At the GFN1-xTB (tight binding) level, SnSi₅Ge₆ in Pm, no. 6 shows an atomic volume of 23.8 Å^3/atom. At the PBE level, ordered WS₁.₅Te₀.₅ in P3m1, no. 156 shows a calculated direct gap E_g,dir of 1.078 eV.